crystal, symmetry, theory, result
TlCa2SbTe4, Cmmm, "PBEsol, on the structure from rev-vdW-DF2, of the electrons alone", PBEsol refractive index 4.424; PBEsol-calculated refractive-index anisotropy Δn 0.187
La4Rh3, I-43d, "a learned potential, quasi-harmonic to first order, on a structure that the potential relaxed and DFT didn't", "direction-averaged linear CTE at 300 K (MLIP) 11.1 ppm/°C; mean α_L (ML potential, 300–1000 K) 11.2 ppm/°C; average Grüneisen parameter at 300 K from a machine-learning potential 1.43; thermal pressure coefficient at 300 K from a machine-learning potential 2.30 MPa/K; lattice thermal expansion coefficient (1/a)(da/dT) at 300 K with an ML potential 11.1 ppm/°C; b-axis CTE at 300 K (ML potential) 11.1 ppm/°C"
Mo2Sb3BO12, C2/c, r²SCAN, D_calc 5.41 g/cm^3; decomposition energy (negative if stable) 118 meV per atom; cohesive energy per atom 5.06 eV/atom
ordered Na0.5Li1.5S, P21/m, HSE06, computed E_g (direct) 4.74 eV